Simulation summary

* Ba$_{3}$In$_{2}$As$_{4}$ in C2/c: r2SCAN+rVV10 RMS atomic displacement (Ba, a axis, 298 K) 0.114 Å, rms displacement of Ba along the b axis at 298 K 0.109 Å, 298 K rms displacement ⟨u_c²⟩^(1/2) of barium atoms 0.141 Å, RMS atomic displacement (In, a axis, 298 K) 0.105 Å, rms displacement of In along the b axis at 298 K 0.097 Å, 298 K rms displacement ⟨u_c²⟩^(1/2) of indium atoms 0.110 Å
* RbKTl2O2 in Cm: r2SCAN RMS atomic displacement (Tl, a axis, 298 K) 0.138 Å, rms displacement of Tl along the b axis at 298 K 0.124 Å, 298 K rms displacement ⟨u_c²⟩^(1/2) of thallium atoms 0.130 Å, RMS atomic displacement (O, a axis, 298 K) 0.157 Å, rms displacement of O along the b axis at 298 K 0.125 Å, 298 K rms displacement ⟨u_c²⟩^(1/2) of oxygen atoms 0.123 Å
* Ca$_{4}$Sn$_{3}$GeN$_{8}$ in R$\bar{3}$m: r2SCAN 298 K rms displacement ⟨u_c²⟩^(1/2) of nitrogen atoms 0.069 Å, r.m.s. amplitude of thermal vibration of N transverse to the c-axis at T = 298 K 0.070 Å
* Ba$_{3}$Al$_{2}$P$_{4}$ in C2/c: r2SCAN+rVV10 RMS atomic displacement (Ba, a axis, 298 K) 0.112 Å, rms displacement of Ba along the b axis at 298 K 0.106 Å, 298 K rms displacement ⟨u_c²⟩^(1/2) of barium atoms 0.132 Å, RMS atomic displacement (Al, a axis, 298 K) 0.096 Å, rms displacement of Al along the b axis at 298 K 0.086 Å, 298 K rms displacement ⟨u_c²⟩^(1/2) of aluminum atoms 0.101 Å
* CaCrF$_{6}$ in R$\bar{3}$: r2SCAN+U 298 K rms displacement ⟨u_c²⟩^(1/2) of calcium atoms 0.122 Å, r.m.s. amplitude of thermal vibration of Ca transverse to the c-axis at T = 298 K 0.141 Å, 298 K rms displacement ⟨u_c²⟩^(1/2) of chromium atoms 0.105 Å, r.m.s. amplitude of thermal vibration of Cr transverse to the c-axis at T = 298 K 0.124 Å, 298 K rms displacement ⟨u_c²⟩^(1/2) of fluorine atoms 0.160 Å, r.m.s. amplitude of thermal vibration of F transverse to the c-axis at T = 298 K 0.166 Å
* TbCuS$_{2}$ in P2$_{1}$/c: r2SCAN RMS atomic displacement (Tb, a axis, 298 K) 0.084 Å, rms displacement of Tb along the b axis at 298 K 0.077 Å, 298 K rms displacement ⟨u_c²⟩^(1/2) of terbium atoms 0.083 Å, RMS atomic displacement (Cu, a axis, 298 K) 0.107 Å, rms displacement of Cu along the b axis at 298 K 0.113 Å, 298 K rms displacement ⟨u_c²⟩^(1/2) of copper atoms 0.125 Å
* Ba$_{2}$YInS$_{5}$ in Cmc2$_{1}$: r2SCAN+rVV10 RMS atomic displacement (Ba, a axis, 298 K) 0.092 Å, rms displacement of Ba along the b axis at 298 K 0.105 Å, 298 K rms displacement ⟨u_c²⟩^(1/2) of barium atoms 0.107 Å, RMS atomic displacement (Y, a axis, 298 K) 0.085 Å, rms displacement of Y along the b axis at 298 K 0.097 Å, 298 K rms displacement ⟨u_c²⟩^(1/2) of yttrium atoms 0.095 Å
* BaSr2S3 in Immm: r2SCAN+rVV10 RMS atomic displacement (S, a axis, 298 K) 0.097 Å, rms displacement of S along the b axis at 298 K 0.099 Å, 298 K rms displacement ⟨u_c²⟩^(1/2) of sulfur atoms 0.097 Å
* magnesium manganese(III) oxide in Imma: r2SCAN+U RMS atomic displacement (O, a axis, 298 K) 0.070 Å, rms displacement of O along the b axis at 298 K 0.074 Å, 298 K rms displacement ⟨u_c²⟩^(1/2) of oxygen atoms 0.071 Å
* Na$_{2}$CuScF$_{7}$ in Pnma: r2SCAN RMS atomic displacement (Na, a axis, 298 K) 0.129 Å, rms displacement of Na along the b axis at 298 K 0.121 Å, 298 K rms displacement ⟨u_c²⟩^(1/2) of sodium atoms 0.138 Å, RMS atomic displacement (Cu, a axis, 298 K) 0.080 Å, rms displacement of Cu along the b axis at 298 K 0.085 Å, 298 K rms displacement ⟨u_c²⟩^(1/2) of copper atoms 0.099 Å
* D022 tantalum trialuminide in I4/mmm: r2SCAN 298 K rms displacement ⟨u_c²⟩^(1/2) of tantalum atoms 0.050 Å, r.m.s. amplitude of thermal vibration of Ta transverse to the c-axis at T = 298 K 0.051 Å, 298 K rms displacement ⟨u_c²⟩^(1/2) of aluminum atoms 0.077 Å, r.m.s. amplitude of thermal vibration of Al transverse to the c-axis at T = 298 K 0.067 Å
* Sr2Si5N8 in Pmn21: r2SCAN RMS atomic displacement (Sr, a axis, 298 K) 0.091 Å, rms displacement of Sr along the b axis at 298 K 0.081 Å, 298 K rms displacement ⟨u_c²⟩^(1/2) of strontium atoms 0.088 Å, RMS atomic displacement (Si, a axis, 298 K) 0.054 Å, rms displacement of Si along the b axis at 298 K 0.057 Å, 298 K rms displacement ⟨u_c²⟩^(1/2) of silicon atoms 0.054 Å
* Ag$_{2}$MgSnS$_{4}$ in I$\bar{4}$: r2SCAN 298 K rms displacement ⟨u_c²⟩^(1/2) of sulfur atoms 0.135 Å, r.m.s. amplitude of thermal vibration of S transverse to the c-axis at T = 298 K 0.126 Å
* AgNiGaF$_{6}$ in P$\bar{3}$1c: r2SCAN+U 298 K rms displacement ⟨u_c²⟩^(1/2) of fluorine atoms 0.144 Å, r.m.s. amplitude of thermal vibration of F transverse to the c-axis at T = 298 K 0.123 Å
* Cd$_{2}$GeSiP$_{4}$ in I$\bar{4}$: r2SCAN 298 K rms displacement ⟨u_c²⟩^(1/2) of phosphorus atoms 0.092 Å, r.m.s. amplitude of thermal vibration of P transverse to the c-axis at T = 298 K 0.087 Å
* LaMn2SiN in Cmcm: r2SCAN RMS atomic displacement (Si, a axis, 298 K) 0.071 Å, rms displacement of Si along the b axis at 298 K 0.074 Å, 298 K rms displacement ⟨u_c²⟩^(1/2) of silicon atoms 0.079 Å, RMS atomic displacement (N, a axis, 298 K) 0.089 Å, rms displacement of N along the b axis at 298 K 0.071 Å, 298 K rms displacement ⟨u_c²⟩^(1/2) of nitrogen atoms 0.083 Å
* MnScIrO$_{6}$ in P$\bar{3}$1c: r2SCAN+U 298 K rms displacement ⟨u_c²⟩^(1/2) of oxygen atoms 0.076 Å, r.m.s. amplitude of thermal vibration of O transverse to the c-axis at T = 298 K 0.073 Å
* DyMnO3 in Pnma: r2SCAN+U RMS atomic displacement (Dy, a axis, 298 K) 0.062 Å, rms displacement of Dy along the b axis at 298 K 0.068 Å, 298 K rms displacement ⟨u_c²⟩^(1/2) of dysprosium atoms 0.068 Å, RMS atomic displacement (Mn, a axis, 298 K) 0.069 Å, rms displacement of Mn along the b axis at 298 K 0.058 Å, 298 K rms displacement ⟨u_c²⟩^(1/2) of manganese atoms 0.060 Å
* NiMnP$_{2}$O$_{7}$ in C2: r2SCAN+U RMS atomic displacement (P, a axis, 298 K) 0.069 Å, rms displacement of P along the b axis at 298 K 0.070 Å, 298 K rms displacement ⟨u_c²⟩^(1/2) of phosphorus atoms 0.065 Å, RMS atomic displacement (O, a axis, 298 K) 0.097 Å, rms displacement of O along the b axis at 298 K 0.093 Å, 298 K rms displacement ⟨u_c²⟩^(1/2) of oxygen atoms 0.095 Å
* LaCuSe$_{2}$ in P2/m: r2SCAN+rVV10 RMS atomic displacement (La, a axis, 298 K) 0.109 Å, rms displacement of La along the b axis at 298 K 0.082 Å, 298 K rms displacement ⟨u_c²⟩^(1/2) of lanthanum atoms 0.092 Å, RMS atomic displacement (Cu, a axis, 298 K) 0.109 Å, rms displacement of Cu along the b axis at 298 K 0.127 Å, 298 K rms displacement ⟨u_c²⟩^(1/2) of copper atoms 0.144 Å
* Ba8Zr3Sb4O24 in I4/mmm: r2SCAN 298 K rms displacement ⟨u_c²⟩^(1/2) of barium atoms 0.080 Å, r.m.s. amplitude of thermal vibration of Ba transverse to the c-axis at T = 298 K 0.079 Å, 298 K rms displacement ⟨u_c²⟩^(1/2) of zirconium atoms 0.055 Å, r.m.s. amplitude of thermal vibration of Zr transverse to the c-axis at T = 298 K 0.055 Å, 298 K rms displacement ⟨u_c²⟩^(1/2) of antimony atoms 0.052 Å, r.m.s. amplitude of thermal vibration of Sb transverse to the c-axis at T = 298 K 0.052 Å
* LaHfTaO$_{6}$ in P$\bar{3}$1c: r2SCAN 298 K rms displacement ⟨u_c²⟩^(1/2) of lanthanum atoms 0.070 Å, r.m.s. amplitude of thermal vibration of La transverse to the c-axis at T = 298 K 0.093 Å, 298 K rms displacement ⟨u_c²⟩^(1/2) of hafnium atoms 0.087 Å, r.m.s. amplitude of thermal vibration of Hf transverse to the c-axis at T = 298 K 0.064 Å, 298 K rms displacement ⟨u_c²⟩^(1/2) of tantalum atoms 0.080 Å, r.m.s. amplitude of thermal vibration of Ta transverse to the c-axis at T = 298 K 0.062 Å
* RbPSeS2 in Immm: r2SCAN+rVV10 RMS atomic displacement (Rb, a axis, 298 K) 0.177 Å, rms displacement of Rb along the b axis at 298 K 0.175 Å, 298 K rms displacement ⟨u_c²⟩^(1/2) of rubidium atoms 0.186 Å, RMS atomic displacement (P, a axis, 298 K) 0.139 Å, rms displacement of P along the b axis at 298 K 0.157 Å, 298 K rms displacement ⟨u_c²⟩^(1/2) of phosphorus atoms 0.127 Å
* TlSrPS$_{4}$ in Pnma: r2SCAN+rVV10 RMS atomic displacement (Tl, a axis, 298 K) 0.182 Å, rms displacement of Tl along the b axis at 298 K 0.191 Å, 298 K rms displacement ⟨u_c²⟩^(1/2) of thallium atoms 0.151 Å, RMS atomic displacement (Sr, a axis, 298 K) 0.132 Å, rms displacement of Sr along the b axis at 298 K 0.158 Å, 298 K rms displacement ⟨u_c²⟩^(1/2) of strontium atoms 0.122 Å
* SrEr$_{2}$O$_{4}$ in Pnma: r2SCAN RMS atomic displacement (O, a axis, 298 K) 0.083 Å, rms displacement of O along the b axis at 298 K 0.072 Å, 298 K rms displacement ⟨u_c²⟩^(1/2) of oxygen atoms 0.078 Å
* Ag$_{2}$CdSiSe$_{3}$S in Cm: r2SCAN+rVV10 RMS atomic displacement (Ag, a axis, 298 K) 0.245 Å, rms displacement of Ag along the b axis at 298 K 0.250 Å, 298 K rms displacement ⟨u_c²⟩^(1/2) of silver atoms 0.225 Å, RMS atomic displacement (Cd, a axis, 298 K) 0.157 Å, rms displacement of Cd along the b axis at 298 K 0.151 Å, 298 K rms displacement ⟨u_c²⟩^(1/2) of cadmium atoms 0.177 Å
* leonardsenite (MgAlF$_{5}$·2H$_{2}$O): r2SCAN RMS atomic displacement (O, a axis, 298 K) 0.113 Å, rms displacement of O along the b axis at 298 K 0.164 Å, 298 K rms displacement ⟨u_c²⟩^(1/2) of oxygen atoms 0.102 Å, RMS atomic displacement (H, a axis, 298 K) 0.151 Å, rms displacement of H along the b axis at 298 K 0.232 Å, 298 K rms displacement ⟨u_c²⟩^(1/2) of hydrogen atoms 0.171 Å
* BaGd$_{2}$S$_{4}$ in Pnma: r2SCAN+rVV10 RMS atomic displacement (Ba, a axis, 298 K) 0.096 Å, rms displacement of Ba along the b axis at 298 K 0.087 Å, 298 K rms displacement ⟨u_c²⟩^(1/2) of barium atoms 0.097 Å, RMS atomic displacement (Gd, a axis, 298 K) 0.092 Å, rms displacement of Gd along the b axis at 298 K 0.080 Å, 298 K rms displacement ⟨u_c²⟩^(1/2) of gadolinium atoms 0.086 Å
* La$_{3}$ONSe$_{2}$ in C2/m: r2SCAN RMS atomic displacement (N, a axis, 298 K) 0.088 Å, rms displacement of N along the b axis at 298 K 0.087 Å, 298 K rms displacement ⟨u_c²⟩^(1/2) of nitrogen atoms 0.094 Å, RMS atomic displacement (Se, a axis, 298 K) 0.119 Å, rms displacement of Se along the b axis at 298 K 0.090 Å, 298 K rms displacement ⟨u_c²⟩^(1/2) of selenium atoms 0.108 Å
* CsBa2SnS4Cl in I4/mcm: r2SCAN+rVV10 298 K rms displacement ⟨u_c²⟩^(1/2) of cesium atoms 0.125 Å, r.m.s. amplitude of thermal vibration of Cs transverse to the c-axis at T = 298 K 0.135 Å, 298 K rms displacement ⟨u_c²⟩^(1/2) of barium atoms 0.108 Å, r.m.s. amplitude of thermal vibration of Ba transverse to the c-axis at T = 298 K 0.108 Å, 298 K rms displacement ⟨u_c²⟩^(1/2) of tin atoms 0.078 Å, r.m.s. amplitude of thermal vibration of Sn transverse to the c-axis at T = 298 K 0.104 Å
* V$_{3}$B$_{4}$ in Immm: r2SCAN RMS atomic displacement (V, a axis, 298 K) 0.046 Å, rms displacement of V along the b axis at 298 K 0.046 Å, 298 K rms displacement ⟨u_c²⟩^(1/2) of vanadium atoms 0.045 Å, RMS atomic displacement (B, a axis, 298 K) 0.054 Å, rms displacement of B along the b axis at 298 K 0.060 Å, 298 K rms displacement ⟨u_c²⟩^(1/2) of boron atoms 0.056 Å
* Ca$_{3}$AlSb$_{3}$ in Pnma: r2SCAN+rVV10 RMS atomic displacement (Ca, a axis, 298 K) 0.109 Å, rms displacement of Ca along the b axis at 298 K 0.110 Å, 298 K rms displacement ⟨u_c²⟩^(1/2) of calcium atoms 0.113 Å, RMS atomic displacement (Al, a axis, 298 K) 0.103 Å, rms displacement of Al along the b axis at 298 K 0.097 Å, 298 K rms displacement ⟨u_c²⟩^(1/2) of aluminum atoms 0.107 Å